{"compound": "V2Ru2SbAs", "space_group": "Pm", "method": "r2SCAN", "Sb 5p electron count per atom (filled states)": 3.5, "DOS-weighted average of E − E_VBM over occupied Sb 5p states [eV]": -3.78, "As 4s electron count per atom (filled states)": 1.6, "DOS-weighted average of E − E_VBM over occupied As 4s states [eV]": -11.72, "As 4p electron count per atom (filled states)": 3.7, "DOS-weighted average of E − E_VBM over occupied As 4p states [eV]": -4.00}